Simulation summary

SnN2F4 in P-1; r²SCAN+rVV10; F 2p electron count per atom (filled states) 5.6; centre of gravity of the occupied F 2p states with respect to the top of the valence band -1.94 eV
Ag1 Ca1 Cl4 Na1 in #74; r²SCAN+rVV10; Ag 4d electron count per atom (filled states) 9.9; centre of gravity of the occupied Ag 4d states with respect to the top of the valence band -1.21 eV; Cl 3p electron count per atom (filled states) 5.7; centre of gravity of the occupied Cl 3p states with respect to the top of the valence band -2.18 eV
Co3 Ga2 Nd1 in #191; r2SCAN; Ga 4p electron count per atom (filled states) 2.4; Ga 4p-band center vs. E_F (occupied states) -3.47 eV
Au1 Cu6 Zn2 in #12; r2SCAN; Cu 3d electron count per atom (filled states) 9.8; Cu 3d-band center vs. E_F (occupied states) -3.07 eV; Au 5d electron count per atom (filled states) 9.8; Au 5d-band center vs. E_F (occupied states) -5.33 eV; Zn 3d electron count per atom (filled states) 10; Zn 3d-band center vs. E_F (occupied states) -7.74 eV
Au1 Ca2 Ga4 Pt3 in #115; r2SCAN; Pt 5d electron count per atom (filled states) 9.1; Pt 5d-band center vs. E_F (occupied states) -3.58 eV; Au 5d electron count per atom (filled states) 9.6; Au 5d-band center vs. E_F (occupied states) -5.31 eV; Ga 4s electron count per atom (filled states) 1.3; Ga 4s-band center vs. E_F (occupied states) -6.82 eV
Sb2OS2 in P4/nmm; r²SCAN+rVV10; Sb 5s electron count per atom (filled states) 1.8; centre of gravity of the occupied Sb 5s states with respect to the top of the valence band -8.57 eV; Sb 5p electron count per atom (filled states) 1.8; centre of gravity of the occupied Sb 5p states with respect to the top of the valence band -4.88 eV; O 2p electron count per atom (filled states) 4.9; centre of gravity of the occupied O 2p states with respect to the top of the valence band -5.31 eV
Ag4 Ca5 Ge1 in #123; r2SCAN; Ag 4d electron count per atom (filled states) 9.9; Ag 4d-band center vs. E_F (occupied states) -5.04 eV; Ge 4s electron count per atom (filled states) 1.8; Ge 4s-band center vs. E_F (occupied states) -8.07 eV; Ge 4p electron count per atom (filled states) 3.7; Ge 4p-band center vs. E_F (occupied states) -1.80 eV
PuIr4B4 in P42/n; r2SCAN; Pu 6d electron count per atom (filled states) 2.2; Pu 6d-band center vs. E_F (occupied states) -4.21 eV; Pu 5f electron count per atom (filled states) 5.4; Pu 5f-band center vs. E_F (occupied states) -1.04 eV; Ir 5d electron count per atom (filled states) 7.8; Ir 5d-band center vs. E_F (occupied states) -4.13 eV
HfCuAu in I4mm; r2SCAN; Hf 5d electron count per atom (filled states) 3.3; Hf 5d-band center vs. E_F (occupied states) -3.15 eV; Cu 3d electron count per atom (filled states) 9.7; Cu 3d-band center vs. E_F (occupied states) -3.70 eV; Au 5d electron count per atom (filled states) 9.5; Au 5d-band center vs. E_F (occupied states) -5.99 eV
Ag1 La2 Sc1 Te5 in #36; r²SCAN+rVV10; Ag 4d electron count per atom (filled states) 9.8; centre of gravity of the occupied Ag 4d states with respect to the top of the valence band -4.72 eV; La 5d electron count per atom (filled states) 1.9; La 4f electron count per atom (filled states) 0.2; centre of gravity of the occupied La 4f states with respect to the top of the valence band -1.92 eV; Sc 3d electron count per atom (filled states) 1.7
Al1 Cu1 Hf1 Pt1 in #216; r2SCAN; Al 3p electron count per atom (filled states) 2.6; Al 3p-band center vs. E_F (occupied states) -3.65 eV
Rb2SrTlSb2 in Pmc21; r²SCAN+rVV10; Rb 4p electron count per atom (filled states) 6.0; Rb 4p-band center vs. E_F (occupied states) -13.14 eV; Tl 6s electron count per atom (filled states) 1.6; Tl 6s-band center vs. E_F (occupied states) -6.50 eV; Tl 6p electron count per atom (filled states) 1.9; Sb 5s electron count per atom (filled states) 1.7
Cu1 Ga1 Mg1 Ru1 in #47; r2SCAN; Ru 4d electron count per atom (filled states) 7.8; Ru 4d-band center vs. E_F (occupied states) -2.29 eV; Cu 3d electron count per atom (filled states) 9.8; Cu 3d-band center vs. E_F (occupied states) -3.65 eV; Ga 4s electron count per atom (filled states) 1.2; Ga 4s-band center vs. E_F (occupied states) -7.51 eV
KZn(HPO4)(H2PO4)·H2O in #2; r2SCAN; K 3p electron count per atom (filled states) 6.0; centre of gravity of the occupied K 3p states with respect to the top of the valence band -11.11 eV; Zn 3d electron count per atom (filled states) 9.9; centre of gravity of the occupied Zn 3d states with respect to the top of the valence band -3.77 eV; H 1s electron count per atom (filled states) 0.4; centre of gravity of the occupied H 1s states with respect to the top of the valence band -7.05 eV
Ag1 Al1 Cu1 Zr1 in #216; r2SCAN; Al 3p electron count per atom (filled states) 2.8; Al 3p-band center vs. E_F (occupied states) -3.35 eV
Cu2 Te3 V1 in #12; r2SCAN; Te 5p electron count per atom (filled states) 4.5; Te 5p-band center vs. E_F (occupied states) -3.02 eV